Simulation summary

Within r²SCAN, VW (Fd-3m) (2/2 superlattice) is found to have a density of states within about 0.4 eV of the Fermi energy of 0.931 states/eV per atom, an intraband plasma frequency ωp (isotropic average) of 7.247 eV and a directionally averaged resistivity–mean free path product of 5.840 10⁻¹⁶ Ω m².

KSnFI2 (P21/m) was studied in SevenNet-l3i5+D3(BJ) (machine-learned potential) (remark: doubtful: it relaxed to a cell whose proportions differ from the given one's by over 8%), where its K0 equals 14 GPa.